Computed values

HSE06 hybrid DFT run on α-quartz silicon dioxide, point defect Ir_i, M_tot = 0 μ_B at q = +3, M_tot = 1 μ_B at q = +2, metastable state at q = +2 (remark: a lower electronic state was found; an unsure charge correction; such energies were too low in their lab check) finished: vertical emission energy if radiative (electron capture at charge +3) = 5.78 eV, vertical photoionization energy (hole release from charge +3) = 2.04 eV
r2SCAN meta-GGA run on m-hafnia, point defect Na_Hf, M_tot = 1 μ_B at q = -2, M_tot = 0 μ_B at q = -3 (remark: one charge is never the lowest (negative U); such energies were too low in their lab check) finished: vertical emission energy if radiative (electron capture at charge -2) = 2.46 eV
HSE06 hybrid DFT run on c-silicon, point defect Be_Si, M_tot = 0 μ_B at q = 0, M_tot = 1 μ_B at q = -1 (remark: the spin is unsure; depends on the cell's size; such energies were too low in their lab check) finished: vertical emission energy if radiative (electron capture at charge 0) = 1.03 eV, vertical photoionization energy (electron release from charge -1) = 1.07 eV, vertical emission energy if radiative (hole capture at charge -1) = 0.06 eV, vertical photoionization energy (hole release from charge 0) = 0.11 eV
HSE06 hybrid DFT run on wurtzite gallium(III) nitride [P6_3mc], point defect Sb_N, M_tot = 1 μ_B at q = +1, M_tot = 0 μ_B at q = 0 (remark: such energies were too low in their lab check) finished: vertical emission energy if radiative (electron capture at charge +1) = 1.73 eV, vertical photoionization energy (electron release from charge 0) = 2.72 eV, vertical emission energy if radiative (hole capture at charge 0) = 0.49 eV, vertical photoionization energy (hole release from charge +1) = 1.48 eV
HISS run on β-silicon nitride, V_N–V_Si pair, N sublattice position coordinated by 3 Si atoms, mean separation 1.74 Å, total spin magnetization 0 μB (charge state -1), 1 μB (charge state -2), metastable state of the -2 defect (remark: a lower electronic state was found; one charge is never the lowest (negative U); such values missed their lab check) finished: vertical emission energy if radiative (electron capture at charge -1) = 0.15 eV, vertical photoionization energy (electron release from charge -2) = 6.51 eV, vertical emission energy if radiative (hole capture at charge -2) = 0.12 eV, vertical photoionization energy (hole release from charge -1) = 6.47 eV
HISS run on 4H-silicon carbide [P6_3mc], point defect F_C, quasi-cubic C site, spin moment 1 μB in charge state +2 and 0 μB in charge state +1 (remark: one charge is never the lowest (negative U); such values missed their lab check) finished: vertical emission energy if radiative (electron capture at charge +2) = 1.53 eV, vertical photoionization energy (electron release from charge +1) = 3.51 eV, vertical emission energy if radiative (hole capture at charge +1) = 0.17 eV, vertical photoionization energy (hole release from charge +2) = 2.16 eV